Computed values

Mo (#229)
functional: PBEsol on rescaled r2SCAN geometries
bulk DOS at the Fermi level: 0.584 states/(eV atom)